compound, symmetry, system, method, remark, surface energy [J m⁻²]
rhombohedral CaTiO₃ (calcium titanate), "R-3, no. 148", (10-14) surface plane, r²SCAN, -, 1.00
cubic Al₁₆Ru₇Sc₆, "Fm-3m, no. 225", (310) surface plane, GGA-PBEsol, -, 2.01
cubic Mg₁₆OS₁₅, "I-43m, no. 217", (110) surface plane, r²SCAN, -, 0.66
hexagonal NaGeN, "P6₃mc, no. 186", (11-20) surface plane, r²SCAN, -, 0.78
orthorhombic HgIBr (mercury(II) bromide iodide), "Cmc2₁, no. 36", (111) surface plane, r2SCAN+rVV10, -, 0.16
orthorhombic Ni₂Yb₄C₅, "Pmm2, no. 25", (120) surface plane, r²SCAN, -, 1.53
Sc3InO2, Pmmn, (001) surface, r²SCAN, -, 1.06
CaMg7Cd8Te4Se12, P1, (012) surface, r²SCAN, -, 0.39
monoclinic Al₂InAs₃, "Cc, no. 9", (101) surface plane, r²SCAN, -, 0.76
orthorhombic palladium monogermanide, -, (111) surface plane, r²SCAN, -, 1.12
Fe6NiGaN2, Fm-3m, (111) surface, r²SCAN, -, 1.63
TiMn2, P63/mmc, (11-20) surface, r²SCAN, -, 2.05
trigonal Al₂VTi₃N₂, "P3m1, no. 156", (0001) surface plane, r²SCAN, -, 2.32
rhombohedral Pb₂SeS, "R-3m, no. 166", (21-34) surface plane, r2SCAN+rVV10, -, 0.43
hexagonal Cu₇Ge, "P-6m2, no. 187", (10-10) surface plane, r²SCAN, -, 1.28
rhombohedral V₂PbSr₂O₈, "R3m, no. 160", (11-20) surface plane, r2SCAN+U, -, 0.59
tetragonal Sn₇HfMg₁₆Ge₈P₃₂, "I-4, no. 82", (103) surface plane, r²SCAN, may be polar, 0.88
monoclinic Ir₂Y₂Ge, "C2/c, no. 15", (101) surface plane, r²SCAN, -, 1.33
Hf4AlN2, Cmcm, (023) surface, GGA-PBEsol, -, 2.07
orthorhombic Zr₄ON₃, "Cmmm, no. 65", (010) surface plane, r²SCAN, -, 1.58
σ-Pt₄Ta₁₁, -, (201) surface plane, r²SCAN, -, 2.90
monoclinic CuZn₃O₉P₂, "C2/m, no. 12", (20-1) surface plane, r²SCAN, -, 0.79
tetragonal SnHgAg₂Te₄, "I-4, no. 82", "(101) surface plane, another cut", r2SCAN+rVV10, -, 0.37
tetragonal Sc₂BiO₂, "I4/mmm, no. 139", (101) surface plane, GGA-PBEsol, -, 0.86